RPBE ΔSCF on r2SCAN+rVV10 geometries gives a surface Rh atom (bonded to 9 Rh, and to O of the adsorbate; 0.1 Å above the adsorbate-free surface's top heavy atom) beside intact adsorbed tBuOH on bare Rh(111) (coverage 1.01 per nm²) (remark: its lab check passed, but had no case like this) a Rh 3d5/2 BE (vs. E_F, one-point calibration to experiment) of 306.97 eV and a Rh 3d5/2 CLS relative to the substrate component of -0.25 eV.